SnPbO3 in R-3
functional: r²SCAN+rVV10
calculated density: 7.58 g cm⁻³
energy relative to competing phases: 30 meV atom⁻¹
cohesive energy of the solid: 4.69 eV/atom
experiment: SnPbO3 (phase not stated): density = 8.1 g/cm³